r2SCAN predicts that KGaGeO4 in P31c has an energy separation between the two highest valence bands of 0.00 eV.